1. N on O's site in amorphous InGaZnO4 (cooled at 3 K/ps), at an O site originally bonded to Ga at 1.84 Å, Ga at 1.86 Å, In at 2.20 Å, Fermi level at the conduction band minimum, against ½N2 and ½O2: HISS (remark: a learned potential made the glass; not checked against measurements, and a related check on crystals missed; one site in one model) formation energy (charge -1) 3.27 eV
2. interstitial P atom beneath the W(110) surface, 1.8 P/nm², most stable site at a depth of 2.15–4.3 Å: RPBE on rescaled rev-vdW-DF2 geometries (remark: the same calculation in rev-vdW-DF2 missed its lab check on pure metals) absorption energy (P taken from gaseous PH3 minus 3/2 H2, negative if exothermic) 5.98 eV, energy relative to P on the surface 8.23 eV
3. amorphous Si3N4, surface groups: 4.3 NH2/nm² + 4.3 NH/nm², reaction [C5H7O2]* + MoCl5 → Cl* + [C5H7O2]MoCl4 at a full inhibitor layer of acetylacetone (enol) (bound by Hacac + NH2* → C5H7O2* + NH3; 3.4 per nm²), 1.16 nm² of surface per supercell: rev-vdW-DF2//r2SCAN+rVV10 (remark: not checked against measurements; its edge-sharing tetrahedra may be unusually reactive; one patch of a glass that a learned potential made; the slab has a lower form) reaction energy (from the separated reactants to the adsorbed products) -0.10 eV, reaction energy (from the separated reactants to the separated products) -0.72 eV
4. Mo(110) (clean surface), inhibitor layer of hexanethiol (bound by HexSH → C6H13* + S* + ½ H2), 1.54 nm² of surface per supercell: rev-vdW-DF2//r2SCAN+rVV10 (remark: r2SCAN+rVV10 missed its lab check on layers' densities and losses; the first product reacted further; this form may be reached only by further steps) saturation coverage (until sites run out or further molecules gain over 1.6 eV less than the first) 2.6 molecules per nm²